First-principles data

At the r2SCAN on HSE06 geometries level, the H_i defect in zinc-blende GaAs (charge 0, spin 1/2, about C3v symmetry) (remark: this charge is never the stable one) shows an integrated spin density summed over all As sites of 0.56 electrons, an integrated spin density summed over all Ga sites of 0.30 electrons and an integrated spin density summed over all H sites of 0.14 electrons. At the HSE06 level, the As_Si–P_Si complex in alpha-quartz SiO2 [P3221] (charge +1, spin 1/2, about C1 symmetry) (remark: this charge is never the stable one) shows an integrated spin density summed over all As sites of 0.39 electrons, an integrated spin density summed over all O sites of 0.59 electrons, an integrated spin density summed over all P sites of 0.01 electrons and an integrated spin density summed over all Si sites of 0.01 electrons.